Simulation summary

## ScCoPtSn (space group F-43m)
HSE06 hybrid DFT results
calculated band gap: 0.00 eV

## BaMoON2 (space group C2221)
r2SCAN shifted to the HSE06 gap results
long-wavelength limit of the optical refractive index n∞: 2.80
high-frequency dielectric constant: 7.86
n at 589 nm: 3.23
birefringence in the long-wavelength limit: 0.346
birefringence Δn at 589 nm: 0.705
photon energy at which the direct absorption coefficient reaches 1 μm⁻¹: 2.09 eV

## Ba4GeBr3 (space group P2/c)
r2SCAN+rVV10 results
EFG Vzz (Ge): 0.90 ×10²¹ V/m²
EFG asymmetry parameter η at the Ge site: 0.58
size of the Ge NMR quadrupolar coupling CQ: 4.26 MHz
frequency of the uppermost Ge NQR line: 0.691 MHz

## NpAuRbSe₃ (space group Cmcm, #63), 237Np Mössbauer spectrum
r2SCAN+rVV10 results
Np Mössbauer shift δ (w.r.t. NpAl₂): 5 mm/s